Ru₂Al₃ in I4/mmm, #139 by revPBE -> density of states within about 0.2 eV of the Fermi level 0.253 states/eV per atom